Computed values

When SnGeSi₄N₈ (Pm) (-1% (001) biaxial strain) is calculated with GFN1-xTB (tight binding), the calculated smallest direct gap is 1.928 eV.
When the barium lead tin oxide BaPbSn₂O₆ (Amm2) is calculated with MACE-MPA-0 (machine-learned potential), the volume is 14.5 Å³/atom.